Calculated properties

atomic H adsorbed on bare Rh(111), coverage 1.01 per nm² | r²SCAN+rVV10 | shortest adsorbate–surface H–Rh distance 1.83 angstrom